With GGA-PBE, we obtain for a (110)-oriented HgZnO₂ surface (Cmmm) (12.2 Å thin film) a work function of 5.68 eV. With PBE+D3(BJ), we obtain for a sheet of Hf2ZrS6 (P-31m) (4 layers) a mean distance to the nearest neighbour of 2.539 Å, a height between the outermost atoms of 20.16 Å and a mean spacing of the layers of 5.748 Å. With DFT-LDA, we obtain for the (010) surface of SnGe4Se2Te3 (Cm) (8.2 Å film) a calculated band gap of 0.60 eV. Calculations on an atomically thin sheet of BN (boron nitride) (P6̄m2) (3 ML) with optB88-vdW yield an electron affinity of 1.82 eV. Experiment gives BN (cubic, F-43m) an electron affinity of -0.3 eV. Calculations on Pb₄SnSe₅ (I4/mmm) with SevenNet-l3i5 (machine-learned potential) yield an elastic constant C44 of 12.70 GPa, a Poisson's ratio (Hill average) of 0.298, a longitudinal speed of sound in a polycrystal of 3.143 km/s, a transverse speed of sound in a polycrystal of 1.687 km/s and an elastic Debye temperature of 181.2 K. With GGA-PBEsol, we obtain for NaLaZr2O6 (Imm2) a volume of 13.4 Å³ per atom. With GGA-PBEsol, we obtain for In₂Ga₂AlP₅ (Cm) a lowest optical phonon at the zone centre (negative if imaginary) of 59.84 cm⁻¹. Calculations on P substituting for Se (site 3 of 3) in TiSn2Se6 (P-3m1) (1 in 24) with r²SCAN+D3(BJ) yield a lattice constant a of 3.730 Å, a lattice constant c of 18.56 Å, a mean distance from the doped site to its 3 nearest neighbours of 2.602 Å and a change in volume per atom of -0.572 %. Calculations on a neutral Zr vacancy defect in a sheet of ZrNCl (zirconium nitride chloride) (24-atom simulation cell) with revTPSS (remark: doubtful: the run may have ended in a false, metastable or unconverged electronic or spin state) yield an ionization potential of 6.58 eV. Calculations on the (100) surface of ScGaO3 (C2/m) (6.3 Å film) with GGA-PBE yield an electron affinity of 2.97 eV. With DFT-LDA, we obtain for an atomically thin sheet of AsI₃ (arsenic triiodide) (P3̄1m) (1 ML) a calculated band gap of 2.14 eV. As measured, bulk AsI3 (R-3) has a band gap of 2.08 eV (293 K, indirect, optical absorption). With GGA-PBEsol, we obtain for a (112̄0)-oriented Ga₂NAs surface (P3m1) (3.6 Å thin film) a surface energy of 0.15 J/m². With MS2, we obtain for a (001)-oriented α-aluminum surface (10.0 Å thin film) (remark: doubtful) a density of states within about 0.2 eV of the Fermi level of 0.418 states/eV per atom. Calculations on substitutional Zr on the Y site in alpha-yttrium dicarbide (on 1 of 8 sublattice sites) with DFT-LDA yield a density of states within about 0.4 eV of the Fermi level of 0.276 states/eV per atom. Calculations on PbSnBr₄ (C2/m) with WC (remark: doubtful) yield a hole mass (harmonic mean over directions) of 2.041 m_e. Calculations on HfGeO₄ (hafnium germanate) (P2₁/c) with GGA-PBEsol yield a mean electron mass of 0.42 electron masses. With GGA-PBEsol, we obtain for Sn substituting for Sb in Al2AsSb (R3m) (1 in 7) a substitution energy of 1.10 eV. Calculations on NaYSeS (Cm) with SevenNet-0 (machine-learned potential) yield a shear modulus (Hill average) of 22.24 GPa, a Young's modulus (Hill average) of 56.48 GPa, a highest zone-centre vibration of the computed cell of 240.8 cm⁻¹, an energy of mixing from NaYS2 and NaYSe2 in the R-3m structure of 4.012 meV/atom, a Poisson's ratio (Hill average) of 0.270 and a longitudinal speed of sound in a polycrystal of 4.330 km/s. With r²SCAN+D3(BJ), we obtain for a (112̄0)-oriented GaAl₂PAs₂ surface (P3m1) (5.9 Å thin film) an electron affinity of 5.02 eV. With r²SCAN, we obtain for Al2InGaSb4 (P-42m) a density of 4.905 g/cm³, a mean distance to the nearest neighbour of 2.695 Å, a lattice constant a of 6.268 Å, a lattice constant c of 6.251 Å, a mean distance from Al to its 4 nearest neighbours of 2.686 Å and a mean distance from Ga to its 4 nearest neighbours of 2.678 Å. Calculations on an atomically thin sheet of BiSbSe₂Te (R3̄m) (2 ML) with HSE yield an electron affinity of 4.65 eV. Calculations on Zn₆Al₃GaO₁₂ (Pm) with GGA-PBE yield a volume of 11.1 Å³ per atom. Calculations on a neutral Zn vacancy defect (site 2 of 3) in MgZn₃O₄ (Pm) (supercell size: 32 atoms, reference: pure elements) with GGA-PBEsol yield a defect formation energy of 5.85 eV. Calculations on HfSiO₄ (hafnium silicate) (F4̄3m) with GGA-PBE yield an energy of formation of -3.07 eV per atom. As measured, HfSiO4 (hafnon (zircon structure), I41/amd) has a formation enthalpy of -2050.6 kJ/mol (298 K, drop solution calorimetry). With GGA-PBEsol, we obtain for a (100)-oriented PtPdSi₂ surface (Pmn2₁) (5.3 Å thin film) a surface energy of 1.65 J/m². With SevenNet-0+D3(BJ) (machine-learned potential), we obtain for ScSb₃SeTe₅ (Cm) an energy of formation of -0.41 eV per atom. With MACE-MPA-0 (machine-learned potential), we obtain for Au5CuSn6 (C2/m) (remark: without LO-TO splitting) a top optical phonon of 179 cm⁻¹. Calculations on substitutional Pb on the Bi site (3-fold site) in BiSbS₃ (Cm) (on 1 of 6 sublattice sites) with HSE03 (remark: doubtful) yield a calculated widest gap near the Fermi level of 0.627 eV and a net spin moment of the cell of 1 μB. Calculations on a neutral Mn vacancy defect in LiMnNbO₄ (P4₃22) (28-atom simulation cell) with GGA-PBE yield a mean outward shift of the defect site's first shell of neighbours of 0.149 Å and a largest shift of a host atom of 0.566 Å. With rSCAN, we obtain for an atomically thin sheet of HfTiN₂Cl₂ (P2₁/m) (2 ML) an ionization potential of 6.66 eV. With PET-OMAD-S (machine-learned potential), we obtain for K2Na3Cl5 (I4/mmm) a bulk modulus of 21 GPa. With GGA-PBE, we obtain for Te substituting for Br in LiNaClBr (R3m) (under -1.5% of biaxial strain in the (0001) plane, 1 in 7) a lattice constant a of 3.893 Å, a lattice constant c of 20.18 Å, a mean distance from the doped site to its 6 nearest neighbours of 2.978 Å and a change in volume per atom of 2.156 %.